InAl3P4 (P-43m), interstitial Ti, an ordered alloy; r²SCAN (remark: this charge state isn't settled); QTAIM charge of the Ti atom with the defect in the -1 charge state: 0.88 e
HfZrO4 (P21), Ti on Hf's site, an ordered alloy; r²SCAN (remark: this charge state isn't settled); QTAIM charge of the Ti atom with the defect in the -4 charge state: 1.39 e